BeCl2 (P-3m1), sheet, 2 layers / r2SCAN+D3(BJ) / average nearest-neighbor distance: 2.252 Å
LiAg2 (P2/m), (001) surface, film 6.7 angstroms in thickness / optB86b-vdW (remark: doubtful: it includes the strain energy of another functional's geometry) / surface energy σ: 1.00 J/m2
ordered TiPtGe0.5Si0.5 (R3m), neutral Ti-on-Pt antisite (next to 3 Ge, 1 Si and 4 Ti), 24-atom cell, chemical potentials of the pure elements / PBEsol / defect formation energy: 4.67 eV
Zn6P3I2Br (P31m) / PBEsol / ΔHf: -0.35 eV atom⁻¹
rutile-type RuO2, (001) surface, film 6.2 angstroms in thickness / PBEsol / surface energy σ: 1.96 J/m2
ordered Pb2Hf0.5Ti0.5SnO6 (I4mm) / LAK (remark: doubtful: it includes the strain energy of another functional's geometry) / ΔHf: -2.27 eV atom⁻¹
ordered AlP0.25As0.75 (Pmm2) / PBEsol / calculated largest Eg near the Fermi energy: 1.194 eV / calculated E_gap (HOMO-LUMO): 1.194 eV
wurtzite CdTe, (10-10) surface, film 16.2 angstroms in thickness / r2SCAN+rVV10 (remark: doubtful: it includes the strain energy of another functional's geometry) / surface energy σ: 0.33 J/m2
Li2ClF (P4/mmm), (110) surface, film 9.5 angstroms in thickness / PBE (remark: doubtful: the cells may differ in a second way, such as a distortion that only some of them made, so their differences needn't come from the stated change) / VBM depth below vacuum: 7.66 eV
HgGeBr5Cl, two-dimensional crystal / LDA (remark: doubtful) / VBM depth below vacuum: 7.04 eV
Hf5ZrN6 (C2/m), (100) surface, film 4.8 angstroms in thickness / PBE / surface energy σ: 2.85 J/m2
BiSi15 (P1), far pair / GFN1-xTB (tight binding) / energy of the pair relative to the two isolated defects: 0.107 eV
ordered TaW0.5Mo0.5Si4 (Cmm2) / optB88-vdW / average DOS within approximately ±0.4 eV of the Fermi level: 0.253 states/eV per atom
PbHg2SeTe2 (Cm) / LAK (remark: doubtful) / hole effective mass (harmonic mean over directions): 0.535 m0
ordered In0.4Ga0.2Al0.4P (R3m) / PBE / bulk modulus K: 71 GPa
TiNbP2 (Imm2), (100) surface, 6.6 Å film / rev-vdW-DF2 (remark: doubtful: it includes the strain energy of another functional's geometry) / surface energy σ: 2.61 J/m2